Simulation summary

K2Pt(NO2)4Cl2 (P21/c) by r2SCAN -> cohesion energy calculated with SO coupling 3.78 eV per atom
Hf2AlSi (Amm2) by r2SCAN -> cell volume per atom 18.0 Å^3/atom